First-principles data

compound	space group	case	functional	remark	result
α-quartz silica	P3221, No. 154	Na interstitial adjacent to O-site N (Na_i–N_O), charge +1, spin 1/2, about C1 symmetry, nucleus: Si with 3 O at 1.60 to 1.61 Å and 1 N at 1.73 Å, 1.73 Å from the atom with the most spin	HSE06	the isotropic part lacks core polarization	eigenvalue of A(²⁹Si) closest to zero 34.2 MHz; ²⁹Si A-tensor principal component of second-largest magnitude 35.6 MHz; largest-magnitude principal value of the ²⁹Si hyperfine tensor 36.6 MHz
CH3O adlayer on Al-terminated D0₂₃ ZrAl3(110)	-	1.47 nm² cell	RPBE//rev-vdW-DF2	not checked against measurements	average formation energy per adsorbate at a coverage of 0.7 nm⁻², relative to gas-phase CH4, H2O and H2 -0.01 eV; average formation energy per adsorbate at a coverage of 2.7 nm⁻², relative to gas-phase CH4, H2O and H2 0.09 eV; average formation energy per adsorbate at a coverage of 4.1 nm⁻², relative to gas-phase CH4, H2O and H2 0.24 eV; average formation energy per adsorbate at a coverage of 5.4 nm⁻², relative to gas-phase CH4, H2O and H2 0.34 eV
amorphous In-Ga oxide (In:Ga = 1:5)	-	O atom (bonded to 3 Ga; 3.69 Å from the defect) at an O vacancy (charge +2; the missing O was bonded to 3 Ga; nearest metals Ga at 1.9 Å, Ga at 1.9 Å, Ga at 2.0 Å, Ga at 3.5 Å and Ga at 3.6 Å)	r2SCAN	not checked against measurements; a learned potential made the glass; without the cell's charged background, about 0.2 eV higher per unit of positive charge; with the core hole its sign may differ	initial-state contribution to the O 1s binding energy shift from the average over O atoms in the defect-free film -0.14 eV; initial-state chemical shift of the O 1s XPS binding energy from the same atom's defect-free value 0.30 eV
polar orthorhombic (Pca21) HfO2 with In on 6.25% of the cation sites and compensating vacancies on 1.56% of the O sites	-	(001) film at -2% biaxial strain, one quasi-random Hf30In2O63 cell, uniform polarization reversal with the polar and spacer layers swapping roles	HSE06 on r2SCAN+rVV10 geometries	-	theoretical E_gap (at the transition state) 5.33 eV
Ru	P63/mmc	dissolved Ir	optB86b-vdW on r2SCAN geometries	the same calculation in r2SCAN missed its lab check on differences between solutes	equilibrium activation enthalpy of vacancy-assisted diffusion, with its most stable site as the zero of energy 5.33 eV
one N atom on free-standing graphene with a trivacancy	-	-	r2SCAN+rVV10	r2SCAN+rVV10 missed the one such barrier measured; the atom falls into the opening, which then holds it; a hop in from further out wasn't calculated; leaving the opening costs more	sheet-crossing barrier E_b referenced to the landing site 0.00 eV
C_O point defect close to the interface of amorphous Al2O3 on amorphous InGaZnO4	-	6.3 Å into the amorphous InGaZnO4 from interface 2	HSE06	one site in one model; one charge is only metastable; the defect moves or rebonds away from this site; includes a wider rearrangement of the stack; an unsure charge correction; its depth differs with its charge; this method missed its lab check	thermodynamic transition level ε(+6/+4) relative to the valence band maximum of amorphous InGaZnO4 5.14 eV
surface obtained by adding 4.8 H atoms per nm² to bare Mo(110)	-	recoil ejection of MoH from the surface, kick along the outward normal to the group MoH as a whole with ligands that it shared with its neighbours, which has 10 Mo-Mo, 1 Mo-H and 2 H-Mo bonds to the surface and whose Mo lies 1.10 Å below the highest atom, 0.84 nm² cell at 0 K	r2SCAN	-	average Bader charge on the bonded H neighbours prior to recoil -0.43 e; average Bader charge on the bonded Mo neighbours prior to recoil 0.08 e
HZO	Pc, No. 7	Hf-site Sr adjacent to O-site C (Sr_Hf–C_O), polar orthorhombic phase, Hf and Zr in alternate (001) planes, charge +1, spin 1/2, on the O site with 2 Hf and 2 Zr at a mean 2.19 Å, about C1 symmetry, nucleus: Zr with 6 O at 2.03 to 2.31 Å and 1 C at 2.28 Å, 2.28 Å from the atom with the most spin	HSE06	this charge is never the stable one; the isotropic part is numerically unsure by about 3 MHz; the isotropic part lacks core polarization	zirconium-91 principal hyperfine coupling (smallest in magnitude) -7.40 MHz; intermediate-magnitude principal value of the ⁹¹Zr hyperfine tensor -12.4 MHz; zirconium-91 principal hyperfine coupling (largest in magnitude) -46.7 MHz
amorphous In-Ga-Zn oxide (In:Ga:Zn = 2:1:3)	-	Ga atom (bonded to 4 O at 1.82 to 1.90 Å), defect-free, quenched sample 6	r2SCAN	such values missed their lab check; a learned potential made the glass	⁷¹Ga quadrupolar coupling constant C_Q 20.3 MHz; electric field gradient asymmetry parameter 0.13
aluminum nitride	-	H interstitial adjacent to Al-site Sc (H_i–Sc_Al), net spin 0 μB at charge +1 and 1 μB at charge 0, in a metastable form at charge 0	HSE06	one charge is never the lowest (negative U); such values missed their lab check	photoluminescence linewidth at 0 K for recombination of a valence-band hole with the defect in charge state 0 0.63 eV
hexagonal La2O3	P-3m1	F on O's site next to Si on La's site, charge +1, spin 1/2, on the O site with 6 La at a mean 2.73 Å, about C1 symmetry, nucleus: La with 7 O at 2.33 to 2.77 Å, 6.69 Å from the atom with the most spin	r2SCAN on HSE06 geometries	this charge is never the stable one; the cell is far too small for this state	∫(ρ↑ − ρ↓) dV over the atom's Voronoi cell 0.007 electrons
gallium nitride	-	N self-interstitial adjacent to Ga-site Mn (N_i–Mn_Ga), charge 0, spin 5/2, about C1 symmetry, nucleus: N with 1 N at 1.30 Å, 2 Ga at 1.96 to 1.98 Å and 1 Mn at 2.01 Å, part of the defect, 2.01 Å from the atom with the most spin	HSE06	a state with opposed spins is lower; not HSE06's ground state	¹⁴N isotropic hyperfine coupling constant 0.16 MHz; ¹⁴N dipolar HFCC A_dip (A∥ = A_iso + 2A_dip) 2.95 MHz; quadrupolar coupling constant C_Q for nitrogen-14 -1.90 MHz; asymmetry parameter η 0.79; ∫(ρ↑ − ρ↓) dV over the atom's Voronoi cell 0.123 electrons; s-orbital spin population in the atom's PAW sphere 0.001 electrons
junction of two fcc Rh(001) electrodes with 6.9 F atoms per nm² between them	-	listed from the bottom up, close-packed rows parallel	r2SCAN + Landauer transport	this method missed its lab check on sharp joins of pure metals; an idealized interface; it has moments that may be an artifact	resistance-area product 0.378 fΩ m²; electron reflection coefficient R (mean) 47.2 %; specific Landauer conductance (per unit area) 1.250 ×10¹⁵ S/m²
β2(2×4) GaAs (001) slab with an otherwise bare surface	-	reaction AsHC(CH3)3* → AsH* + H* + CH2C(CH3)2(g) (β-hydride elimination; the group's β H atom goes to a surface Ga atom that is two bonds from its site) at a threefold atom at the trench's edge and the dimer atom that it bears (Ga-AsHC(CH3)3 and As-H), 2.55 nm² cell	transition-state theory on rev-vdW-DF2//r2SCAN+rVV10	not checked against measurements; a lower path may exist; the reference surface relaxed to a lower form	log k (base 10, s⁻¹), 400 °C -4.6; log k (base 10, s⁻¹), 550 °C -1.3; log k (base 10, s⁻¹), 700 °C 0.9
(111) face of bare nickel	-	ordered monolayer of the amine C4H11N (R-NH2 → RNH2*, R = butyl), 3.85 molecules per nm², 1 per cell	rev-vdW-DF2	not checked against measurements	reaction energy per molecule relative to the uncoated surface and gas-phase molecules (negative = favorable) -1.12 eV; ΔE_rxn per unit area (vs uncoated surface + gas, negative if exothermic) -4.3 eV/nm²; bare-substrate work function 5.37 eV
dissociation step *N2 → 2 *N on the (110) facet of RuAl terminated by both Al and Ru	-	-	rev-vdW-DF2	not checked against measurements	energy of reaction with all species adsorbed separately -0.89 eV
reaction Ti(N(CH3)2)2Cl2(g) + 3/2 N2H4(g) → TiN(s) + 2 CH3NCH2(g) + 2 HCl(g) + 2 NH3(g)	-	-	rev-vdW-DF2	this method missed its lab check, putting depositions too far uphill	ΔE_el for the reaction 0.35 eV; reaction free energy ΔG(T = 200 °C, p_i = 1 bar for each gas) -2.34 eV; reaction free energy ΔG(T = 300 °C, p_i = 1 bar for each gas) -2.81 eV; reaction free energy ΔG(T = 400 °C, p_i = 1 bar for each gas) -3.27 eV
bare (101) surface of anatase TiO2	-	C atom (bonded to 2 F and 2 C; one of 4 alike) of intact adsorbed octafluorocyclobutane, coverage 0.86 per nm²	r2SCAN ΔSCF on r2SCAN+rVV10 geometries	not checked against measurements	core-level C 1s binding-energy shift (relative to C bonded to 2 F and 2 C in gaseous C4F8) -0.71 eV; initial-state part of the C 1s shift (relative to C bonded to 2 F and 2 C in gaseous C4F8) 0.30 eV; final-state (screening) part of the C 1s shift (relative to C bonded to 2 F and 2 C in gaseous C4F8) -1.01 eV
oxidative addition reaction RhCl(CO) + HBr → RhHBrCl(CO) in the gas phase	-	-	ωB97X-D3(BJ)	-	Rh Hirshfeld charge (product) 0.42 e
the gas-phase protolysis SiF4 + CH3C(O)OH → SiF3OC(CH3)(O) + HF	-	-	ωB97M-V//ωB97X-D3(BJ)	this method missed its lab check on activation energies; the saddle lies below the separated products; part of the path wasn't followed, so the barrier may be higher	activation enthalpy at 298 K relative to the separated reactants on the singlet surface 33.0 kJ/mol
LaF3(0001)	-	ligand transfer F* + BCl3 → Cl* + BFCl2, which hands Cl to a top La atom (originally bonded to 9 F; already with 2 Cl in place of as many F), 1.33 nm² cell	ωB97M-V//r2SCAN+rVV10	not checked against measurements; other bonds change too	ΔE from the most strongly bound state found to the isolated products 1.25 eV
cleavage of SiHCl3* into SiHCl2* + Cl* on a tetragonal WSi2(112) slab terminated by Si and pre-covered by 9.6 CO per nm²	-	1.24 nm² cell	optB88-vdW//rev-vdW-DF2	the same calculation in rev-vdW-DF2 missed its lab check on clean surfaces' barriers; the layer has a lower arrangement that the search missed; the surface itself rearranges; counts from the reactant's rearranged layer; the top may be too high, as its layer is in a higher form than the reactant's; the search may have missed a lower arrangement of the layer; may include a further rebuilding of the surface; the layer is metastable; it binds differently on the clean surface	ΔE_a,app (covered − clean), with gas-phase reference states 0.42 eV
palladium silicide	P-62m, No. 189	Nb diffusing by the vacancy mechanism, on Pd's site, paired with a vacancy of Pd	r2SCAN	not checked against measurements	solute–vacancy binding energy (positive = attractive) 0.12 eV